{"formula": "SnSiGe2", "sg": "P3m1", "case": "Ga substituting for Sn, 1 in 9", "xc": "PET-OMat-S (machine-learned potential)", "substitution energy [eV]": -0.07}
{"formula": "Ge2Sb2Te5", "sg": "Cm", "case": "(010) surface, 6.0 Å film", "xc": "DFT-r2SCAN", "mean distance to the nearest neighbour [Å]": 2.755, "distance between the film's outermost nuclei [Å]": 3.446, "shortest distance between two atoms [Å]": 2.690}
{"formula": "Pb4Hf3ZrS12", "sg": "Pm", "xc": "DFT (LDA)", "hole mass (harmonic mean over directions) [m_e]": 0.563, "energy of mixing from PbZrS3 and PbHfS3 in the Pnma structure [meV/atom]": 0.099}
{"formula": "InAlO3", "sg": "R3c", "xc": "DFT-PBE", "density [g/cm³]": 5.981, "mean distance to the nearest neighbour [Å]": 1.950, "lattice constant a [Å]": 5.197, "lattice constant c [Å]": 13.52, "mean distance from In to its 6 nearest neighbours [Å]": 2.212}
{"formula": "ordered Si0.5Sn0.5", "sg": "Imm2", "case": "(100) surface, 8.4 Å film, hydrogen-capped", "xc": "DFT (LDA)", "ionization potential [eV]": 4.57}
{"formula": "ordered TiS0.25Se1.75", "sg": "Pm", "case": "P_Se defect (site 7 of 7), 1 in 28", "xc": "DFT (LDA)", "density of states within about 0.4 eV of the Fermi level [states/eV per atom]": 0.447}
{"formula": "PbGe", "sg": "F-43m", "case": "(110) surface, 9.1 Å film", "xc": "DFT-PBEsol", "work function [eV]": 4.25}
{"formula": "MoSSe", "sg": "Cm", "case": "Br_S defect (site 1 of 4), 25% Br", "xc": "DFT (LDA)", "remark": "doubtful", "net spin moment of the cell [μB]": 0.429, "largest spin moment on one atom [μB]": 0.239}
{"formula": "brucite MgH2O2", "sg": "P-3m1", "case": "2D form, 2 layers", "xc": "PBE0@PBE", "theoretical band gap [eV]": 5.69}
{"formula": "ordered InTe0.5Se0.5", "sg": "Cm", "case": "2D form, 2 layers", "xc": "DFT (LDA)", "electron affinity [eV]": 4.71}
{"formula": "rock-salt yttrium monobismuthide", "sg": "Fm-3m", "case": "(001) surface, 15.8 Å film", "xc": "RPBE", "density of states within about 0.2 eV of the Fermi level [states/eV per atom]": 0.123}
{"formula": "PdNiSi2", "sg": "Pmn2_1", "case": "(100) surface, 8.5 Å film", "xc": "MACE-MPA-0 (machine-learned potential)", "surface energy [J/m2]": 1.54}
{"formula": "ordered TiSi0.5Ge1.5", "sg": "C2", "case": "(100) surface, 4.3 Å film", "xc": "PW91", "work function [eV]": 4.48}
{"formula": "HfZr2CN2", "sg": "P3m1", "case": "Pb_Zr defect (next to 6 N), 1 in 8", "xc": "DFT-PBEsol", "density of states within about 0.4 eV of the Fermi level [states/eV per atom]": 0.230}
{"formula": "Ta2TiC3", "sg": "Immm", "case": "(001) surface, 14.1 Å film", "xc": "DFT-PBE", "mean distance to the nearest neighbour [Å]": 2.175, "distance between the film's outermost nuclei [Å]": 12.55, "shortest distance between two atoms [Å]": 2.090}
{"formula": "Na2TaNbO6", "sg": "R3", "xc": "MACE-MPA-0 (machine-learned potential)", "shear modulus (Hill average) [GPa]": 57.66, "Young's modulus (Hill average) [GPa]": 147.4, "elastic constant C11 [GPa]": 208.4, "elastic constant C12 [GPa]": 68.79, "elastic constant C13 [GPa]": 64.18, "elastic constant C33 [GPa]": 186.7}
{"formula": "MgZnGe2O6", "sg": "R3", "xc": "DFT (LDA)", "electron effective mass [m_e]": 0.28}
{"formula": "HfZrTi2O8", "sg": "I-4", "xc": "DFT-PBEsol", "volume [Å³/atom]": 10.5}
{"formula": "ordered In0.5Al0.5Bi", "sg": "P-4m2", "case": "Si_Al defect, 1 in 8", "xc": "DFT-PBE", "remark": "doubtful: it includes the strain energy of another functional's geometry", "substitution energy [eV]": 0.79}
{"formula": "HfSSe", "case": "2D form, under +2.4% of biaxial strain in its plane", "xc": "HSE03", "remark": "doubtful", "electron affinity [eV]": 4.81}
{"formula": "Ge2BiSbS5", "sg": "Cm", "xc": "PET-OMat-S (machine-learned potential)", "volume [Å³/atom]": 25.2}
{"formula": "NaNCO", "sg": "Cm", "xc": "DFT-PBE", "lattice constant a [Å]": 6.379, "lattice constant b [Å]": 3.682, "lattice constant c [Å]": 5.492, "density [g/cm³]": 1.815, "mean distance to the nearest neighbour [Å]": 1.522, "mean distance from Na to its 6 nearest neighbours [Å]": 2.503}
{"formula": "HfN", "sg": "P63/mmc", "case": "neutral Hf vacancy, 36-atom cell", "xc": "DFT-PBEsol", "remark": "doubtful: the average over energy may be far from the value at the Fermi level itself, and can even change the other way", "density of states within about 0.4 eV of the Fermi level [states/eV per atom]": 0.243}
{"formula": "HfZrTiN3", "sg": "Imm2", "case": "(010) surface, 6.7 Å film", "xc": "DFT-PBE", "mean distance to the nearest neighbour [Å]": 2.163, "distance between the film's outermost nuclei [Å]": 4.657, "shortest distance between two atoms [Å]": 2.041}